Computed values

the reaction HCOOH* → HCOO* + H* on Mo(110) precovered with 10.7 O per nm², 1.12 nm² cell by r²SCAN+rVV10//rev-vdW-DF2 (remark: not checked against measurements; the layer rearranges into a lower form than its reference; the layer has a lower arrangement that the search missed) → reaction energy with each species adsorbed separately -1.18 eV